Computed values

hybrid DFT (HSE06) predicts that VPd6Cu5 (space group Cmmm) has a calculated electronic band gap of 0.00 eV.

HISS predicts that a (11-20) film of GdCuO2 (about 7 Å thick (on the ordered crystal's own axes), with Co for the outermost Gd) has a calculated electronic band gap of 2.58 eV.